DFT results

AlSb (aluminum antimonide) (P6_3/mmc, #194), at 0.5 GPa by DFT (PBE) → mean density of states in a window of roughly ±0.2 eV centred on E_F 0.381 states/eV per atom, avg. Fermi velocity v_F 8.310 10⁵ m/s, H − H_WZ 171.8 meV atom⁻¹
BaHgOSe (Pm) by DFT (PBE) → atomic volume 25 Å3/atom
Sc4Ga3AlN8 (P-4) by PET-MAD-S 1.6 (machine-learned potential) → atomic volume 13 Å3/atom
CaZnSeTe (R3m, #160) by DFT (PBEsol) → formation energy per atom -1.0 eV/atom